DFT results

| compound | symmetry | case | functional | remark | result |
|---|---|---|---|---|---|
| PbSe (lead(II) selenide) | - | slab model of the (001) surface, t ≈ 9 Å, outermost Pb atoms replaced with Sn | DFT (LDA) | - | computed energy band gap 0.3 eV |
| trigonal cesium antimony bromide | P-3m1, No. 164 | Sn(Sb), substitution level 1/4 | DFT-r2SCAN | - | substitution energy -0.1 eV |
| SrCaPb2O6 | I-42m | - | SevenNet-l3i5 (machine-learned potential) | - | highest Γ-point phonon frequency of the simulation cell 576.5 cm⁻¹ |
| 2H-gallium(II) sulfide | - | atomically thin sheet, 1-layer-thick film | PBE+D3(BJ) | - | mean nearest-neighbor separation 2.346 Å; thickness between the outermost atoms 4.656 Å; unit-cell parameter a 3.589 Å |
| orthorhombic K2AgBi | Cmcm, No. 63 | Ag(Bi)[0], 32-atom host supercell, chemical potentials taken from the elemental phases | DFT-PBE | doubtful: the k-mesh, or the interpolation on it, may be too coarse | defect formation energy 1.8 eV |
| Co (cobalt) | - | slab model of the (001) surface, t ≈ 10 Å, outermost Co atoms replaced with Cu | DFT-PBEsol | doubtful | net magnetic moment μ 1.1 μB per atom |
| trigonal ordered Sn0.75Ge0.25 | P3m1, No. 156 | (11-20) slab, H-terminated 9.1 Å slab | DFT-r2SCAN | - | ionization potential (IP) 4.8 eV |
| BiSb5Se6Te3 | - | atomically thin sheet | PBE+D3 | doubtful: it includes the strain energy of another functional's geometry | mixing enthalpy ΔH_mix with respect to Bi2Se2Te and Sb2Se2Te in the same 2D structure -0.644 meV/atom |
| orthorhombic ordered Ge0.5Si0.5O2 | C222_1, No. 20 | (110) slab, 10.0 Å thin film | DFT-r2SCAN | - | surface energy σ 1.3 J m⁻² |
| orthorhombic ordered Mo0.75W0.25Si2 | Immm, No. 71 | (010) slab, 11.7 Å thin film | DFT-PBE | - | work function 4.5 eV |
| rhombohedral InGaZnO4 (IGZO) | R3m, No. 160 | Zn(In)[0], 28-atom host supercell, chemical potentials taken from the elemental phases | DFT (LDA) | doubtful: it includes the strain energy of another functional's geometry | defect formation energy 2.7 eV |
| rhombohedral InGaS3 | R3c, No. 161 | (11-20) slab, 6.4 Å thin film | HSE06@PBE | - | ionization potential (IP) 6.9 eV |